Simulation summary

Ca3MgSe4 [P-43m, #215] by MS2 (remark: doubtful: it includes the strain energy of another functional's geometry) -> energy of mixing from MgSe and CaSe in the F-43m structure 24.60 meV/atom
CaMgSe2 [P-4m2] by HSE06 (remark: doubtful: it includes the strain energy of another functional's geometry) -> energy of mixing from MgSe and CaSe in the F-43m structure 30.81 meV/atom
CaMg7Se8 [F-43m] by PBEsol+D3(BJ) -> energy of mixing from MgSe and CaSe in the F-43m structure 16.67 meV/atom
Ca2MgSe3 [Cc, #9] by r2SCANh (remark: doubtful: it includes the strain energy of another functional's geometry) -> energy of mixing from MgSe and CaSe in the F-43m structure 17.02 meV/atom